DFT results

A surface O atom (bonded to H and 2 Hf, and to Hf of the adsorbate; donating an H bond to O; 2.6 Å below the adsorbate-free surface's top heavy atom) beside intact adsorbed Hf(OMe)4 on amorphous HfO2 with 6.7 OH per nm² (coverage 0.84 per nm²) was studied in HSE06 ΔSCF on r2SCAN+rVV10 geometries (remark: its lab check passed, but had no case like this; one small patch, and a learned potential made the glass), where its O 1s XPS peak position on a binding-energy scale zeroed at the adsorbate-free surface's vacuum level and calibrated with one measured line equals 535.68 eV and its ΔEB(O 1s) relative to the substrate line equals 1.33 eV.
Within r2SCAN meta-GGA, hydrogen interstitial (H_i) in low-density amorphous InGaZnO4, density 4.75 g/cc (charge state q = +1, hydroxyl with r(O–In) = 2.13, 2.14 Å and r(H···O) = 2.89 Å to the next O) (remark: a learned potential made the glass; this method's wavenumbers just missed their lab check) is found to have a calculated harmonic O-H stretch frequency of 3779 cm-1, a length of the O–H bond of 0.965 Å and a net Bader charge of H of 0.59 e.
Within rev-vdW-DF2//r2SCAN+rVV10, the reaction Cl(g) → Cl(surface) on bare Al(111) following chlorine adsorption, 10.9 × 10¹⁴ cm⁻² Cl added (0.83 nm² supercell) (remark: r2SCAN+rVV10 missed its lab check; a rebuilt layer, which a real surface needn't reach) is found to have a mean reaction energy between zero coverage and this coverage of -3.62 eV.
The fluorine–fluorine complex (F_C–F_i) in 4H-silicon carbide (4H polytype, charge +1, spin 1/2, on the quasi-cubic site of C, about C1 symmetry, nucleus: F with 2 Si at 1.76 to 1.80 Å, part of the defect, 2.95 Å from the atom with the most spin) was studied in r2SCAN on HSE06 geometries (remark: probably depends on the cell's size), where its local spin population from Voronoi analysis equals 0.030 electrons.
Within rev-vdW-DF2, free-standing 1T-SnS2 monolayer with Sb at the S site (remark: the same atoms are lower as another defect; such values missed their lab check) is found to have an ε(2+/+) − Ev of -0.20 eV, an Ec − ε(2+/+) of 1.68 eV, a (+2/+1) charge transition level relative to the vacuum level of -7.14 eV, an ε(+/0) − Ev of 0.80 eV, an Ec − ε(+/0) of 0.69 eV and a (+1/0) charge transition level relative to the vacuum level of -6.15 eV.
Er-substituted wurtzite GaN (4.17% cation-site substitution) (stress-free, single Ga46Er2N48 special quasirandom structure, collective polarization reversal through the hexagonal-BN-like intermediate) was studied in DFT-LDA (remark: not checked against measurements), where its transition-state energy for polarization switching, relative to the initial polar state equals 448.9 meV per formula unit, its energy of the polarization-reversed state with respect to the starting state, for a fixed dopant arrangement equals 0.0 meV per formula unit and its Psp (half the switching charge along c) equals 133.8 μC/cm2.
A surface Ru atom (bonded to 9 Ru, and to S of the adsorbate; 0.1 Å above the adsorbate-free surface's top heavy atom; one of 2 alike) beside reacted SF4 (split into F3S (on Ru) and F (on Ru)) on bare Ru(0001) slab (surface coverage 0.99 nm⁻²) was studied in RPBE ΔSCF on r2SCAN+rVV10 geometries (remark: its lab check passed, but had no case like this; other products may be lower), where its BE(Ru 3d5/2) relative to the Fermi edge with single-line experimental calibration equals 279.70 eV and its ΔEB(Ru 3d5/2) relative to the substrate line equals -0.29 eV.
Within transition-state theory on r2SCAN+rVV10, the reaction TiCl4 → TiCl3* + Cl* (with one of the surface's OH pulled off it and onto the Ti, so that the unit has no bond to the surface) on Cu2O(100) with 5.6 bridging OH per 100 Å² (model for the native oxide on copper) (A = 1.43 nm², P = 10 Pa) (remark: this method missed its lab check on sticking probabilities; includes a rearrangement of the surface) is found to have a log10 of the forward prefactor in s⁻¹ at 250 °C, with the adsorbed state as the initial state of 12.3 and a decadic logarithm of the rate coefficient in s⁻¹ for reaction out of the adsorbed state at 250 °C of 11.9.
Within r2SCAN+rVV10, the tetragonal (P42/nmc) phase of HfO2 doped with Gd on 12.5% of cation sites, with 3.12% of the O sites vacant for charge compensation (fully relaxed, single Hf28Gd4O62 SQS) (remark: the tetragonal cell is distorted, and is tetragonal only on average; the cell is held, and may deform if free) is found to have an effective polar phonon frequency of 217 cm-1.
Within r2SCAN+rVV10, the (111) surface of brookite (Pbca) TiO2 (long axis a, bare, lowest termination found) (remark: not checked against measurements) is found to have a surface energy of 1.22 J/m².
Mg/Zr co-substituted wurtzite AlN with cation-site fractions of 8.33% Mg and 8.33% Zr ((0001) growth plane, -3% biaxial strain, disorder represented by a single quasi-random Al40Mg4Zr4N48 supercell) was studied in r2SCAN+rVV10, where its average Born effective charge of N perpendicular to the c axis equals -2.61 e and its average Born effective charge of N, ∥ c equals -2.76 e.
Within PBE0-D3(BJ)//ωB97X-D3(BJ), the gas-phase ion-pair formation e⁻ + HfF4(NH3) → HfF3(NH3)⁺ + F⁻ + e⁻ (remark: not checked against measurements) is found to have a 0 K thermochemical limit for the reaction of 9.48 eV.
Within HSE06-D3(BJ) on r2SCAN+rVV10 geometries, the AbA-BcB stacking configuration of an R-type MoSe2-on-WSe2 bilayer (sites labeled bottom to top, uppercase for anions and lowercase for cations, strained to the same lattice parameter) (remark: not checked against measurements) is found to have an electrostatic potential difference (vacuum above minus vacuum below) of -73.3 mV.
atomic Cl adsorbed on bare β-Ga2O3(010) (coverage 0.73 per nm²) was studied in rev-vdW-DF2//r2SCAN+rVV10 (remark: not checked against measurements; the gap nearly closes, so it's sensitive to the cell and method; the surface is metastable, as it has a lower form), where its adsorption energy E_ads (negative = exothermic) equals -2.73 eV and its binding energy relative to ½ Cl2 (negative = more stable than ½ Cl2) equals -1.31 eV.
Within DFT-LDA, layered perovskite Sr4Ti3O10 (Ruddlesden-Popper type) with Ca occupying 4 of the Sr sites in every 2 formula units (lowest arrangement found, stress-free, space group Aea2) (remark: not checked against measurements; the Ruddlesden-Popper cell can't hold tilts that may lower it) is found to have a calculated energy gap of 2.09 eV.
Within LAK on r2SCAN geometries, an O atom (bonded to 1 In, 1 Ga and 2 Zn at 1.88 to 2.48 Å) in amorphous In-Ga-Zn-O (In:Ga:Zn = 5:1:3) (pristine structure from quench run 4) (remark: such values missed their lab check; a learned potential made the glass) is found to have a ¹⁷O C_Q of -1.34 MHz.
Within r2SCAN+rVV10 + spin-orbit coupling, In-substitutional Be in freestanding ML InSe (remark: such values missed their lab check) is found to have an ε(+/0) − Ev of 0.67 eV, an Ec − ε(+/0) of 1.38 eV, a (+1/0) charge transition level relative to the vacuum level of -5.57 eV, an ε(0/−) − Ev of 1.01 eV, an Ec − ε(0/−) of 1.04 eV and a (0/-1) charge transition level relative to the vacuum level of -5.23 eV.
dissociative electron capture by gaseous AlCl(PH3) to form the AlCl⁻ anion and neutral PH3 was studied in PBE0-D3(BJ)//ωB97X-D3(BJ) (remark: not checked against measurements), where its 0 K thermochemical limit for the reaction equals -0.10 eV.
the gas-phase dissociation PH2(SMe)⁺ → PH2 + SMe⁺ was studied in ωB97M-V//ωB97X-D3(BJ) (remark: not checked against measurements), where its dissociation energy D_0 equals 3.35 eV.
Within PBEsol ΔSCF on r2SCAN+rVV10 geometries, a surface Ir atom (bonded to H and 9 Ir; level with the adsorbate-free surface's top heavy atom; one of 4 alike) beside reacted SiH3(NEt2) (split into C4H10NSi (on Ir) and 3 × H (on Ir)) on bare Ir(111) slab (surface coverage 0.98 nm⁻²) (remark: its lab check passed, but had no case like this; other products may be lower) is found to have a BE(Ir 4f7/2) relative to the Fermi edge with single-line experimental calibration of 60.37 eV and a ΔEB(Ir 4f7/2) relative to the substrate line of -0.43 eV.
Within r2SCAN on r2SCAN+rVV10 geometries, intact adsorbed NO on bare, unpassivated (110) RuAl (surface coverage 1.00 nm⁻²) (remark: at best metastable, as a reacted form is lower) is found to have a work function of the adsorbate-covered surface of 4.84 eV.
Within r2SCAN meta-GGA, NiAl (nickel monoaluminide) (Pm-3m) (relaxed [111] tensile loading at a fixed hydrostatic pressure of 4 GPa, with the pressurized crystal as the stress and strain reference) is found to have a separation of the nickel–aluminum neighbours most extended by the load at 12.5% applied tensile strain of 2.767 Å.
The reaction Si-O + HF → Si-F + H-O of one molecule with one Si-O bond in amorphous carbon-doped silicon oxide (SiCOH) with a methyl/Si molar ratio of unity (represented by Si22C22O33H66) (at one 1.63 Å bond in a bridge with Si–O–Si angle 135°, chosen for an energetically low product, nearest neighbours 3 O and 1 C for the attacked Si and 2 Si for the leaving O) was studied in r2SCAN+rVV10 (remark: this method missed its lab check on reaction energies; the glass is a bond-switching model), where its overall reaction energy from the free gas molecule and guest-free glass to the product (negative if downhill) equals -0.82 eV.
AlCl3 adsorbed on bare zinc-blende ZnS(110) (adsorbed as the whole molecule, 0.82 per square nanometre) was studied in ωB97M-V//r2SCAN+rVV10 (remark: the same calculation in r2SCAN+rVV10 missed its lab check; counts from the monomer, though the vapour can be largely dimers), where its adsorption energy E_ads (negative = exothermic) equals -2.03 eV.
an As dangling bond (backed by two Ga and one As) near the interface of Al2O3 on As-terminated GaAs(001) (1.6 Å into the GaAs from interface 2, the lower As-terminated (001) face of GaAs against Al2O3, total charge 0, reaction: As• + H2 → As-H + H) was studied in r2SCAN + harmonic transition-state theory (remark: one path at one site in one model; the bonds that change differ from those named; the released atom ends up bonded, not free; only H's modes are counted, with one too many at the saddle; no tunnelling; not checked against measurements), where its reverse H/D kinetic isotope effect at 125 °C equals 2.4 and its reverse H/D kinetic isotope effect at 400 °C equals 1.5.
the H-loss channel forming SbH(SH)⁻ in DEA to gaseous SbH2(SH) was studied in CCSD(T)//ωB97X-D3(BJ) (remark: not checked against measurements), where its 0 K thermochemical limit for the reaction equals 1.13 eV.
Within optB88-vdW//rev-vdW-DF2, the formation of SiBr2CH3* and an adsorbed bromine atom from SiBr3CH3* on silicon-terminated C49-type TiSi2(021) (Miller indices for a < c < b) (remark: not checked against measurements) is found to have a reaction energy with each species adsorbed separately of -1.18 eV.
Within optB88-vdW//rev-vdW-DF2, a layer of Cl(ads) on N-terminated ε-TaN(10-11) (supercell area of 1.12 nm²) (remark: not checked against measurements; the surface itself rearranges; lies above a mixture of thinner and denser layers in rev-vdW-DF2) is found to have an integral formation energy per adsorbate at 11.6 nm⁻², referred to gaseous Cl2 of -1.97 eV.
gaseous Ru(EtCp)(CO) (name: carbonyl(ethylcyclopentadienyl)ruthenium) was studied in binary-encounter-Bethe (BEB) theory on Hartree-Fock orbitals with an ωB97M-V threshold (remark: not checked against measurements; Hartree-Fock's electronic state may differ from DFT's), where its total electron-impact ionization cross section at 8 eV equals 0.258 Å², its total electron-impact ionization cross section at 10 eV equals 0.812 Å², its total electron-impact ionization cross section at 12 eV equals 1.98 Å², its total electron-impact ionization cross section at 15 eV equals 4.10 Å², its total electron-impact ionization cross section at 20 eV equals 8.77 Å² and its total electron-impact ionization cross section at 30 eV equals 16.1 Å².
H_i diffusion in ZrSiO4 (zirconium silicate) (I4_1/amd) (path: the lowest for long-range travel along one line, charge +1) was studied in HSE06 hybrid DFT (remark: not checked against measurements), where its activation barrier for hopping equals 0.39 eV, its ΔVm (> 0 if the migration barrier rises under compression) equals -0.2 Å^3, its biaxial strain sensitivity of the activation energy for migration, (001) plane, tension positive equals 16 meV/%, its min. dE_m/dε over orientations (uniaxial stress ∥ [100], tensile ε > 0) equals 7 meV/% and its upper limit over orientations of the slope of hopping barrier versus tensile strain, uniaxial loading along [100] equals 8 meV/%.
Within PBEsol on r2SCAN geometries, 1/2[1-10](110) slip in TaC (tantalum carbide) (Fm-3m) (remark: not checked against measurements) is found to have a γus (normal relaxation only) of 1799 mJ/m².
Within rev-vdW-DF2, the reaction CoCl2* + SiCl3* → CoCl* + SiCl4* on the Si-terminated CoSi2(111) surface (remark: this method missed its lab check; further bonds break past the saddle) is found to have an Ea relative to separately adsorbed reactants of 1.13 eV.